1. vacancy-ordered double perovskite cesium hexabromostannate(IV) (Fm3̄m), (111) facet, 12.5 Å film: r²SCAN+D3(BJ) electron affinity χ 4.52 eV